First-principles data

an O vacancy near the interface of SiO2 on Si0.75Ge0.25(001) strained to Si (5.7 Å into the amorphous SiO2 from interface 1, total charge 0, reaction: Si-Si + a free H atom → Si• + H-Si, or a bridge of H) was studied in HSE06 hybrid DFT (remark: one path at one site in one model; may include a change elsewhere in the stack; not checked against measurements), where its IS energy w.r.t. neutral site + H atom at infinite separation equals 0.03 eV, its energy of the transition state relative to the neutral site alone and a free H atom equals 0.07 eV and its final-state energy relative to the neutral site and a free H atom equals -1.71 eV.
Within r²SCAN+rVV10, an O vacancy near the interface of Al-doped HfO2/SiO2 on Si(001) (0.8 Å into the amorphous SiO2 from interface 2, the first interface of SiO2 with HfO2, total charge 0, reaction: Si-Si + a free H atom → Si• + H-Si, or a bridge of H) (remark: one path at one site in one model; may include a change elsewhere in the stack; the start is hardly a minimum; not checked against measurements) is found to have an IS energy w.r.t. neutral site + H atom at infinite separation of -0.10 eV.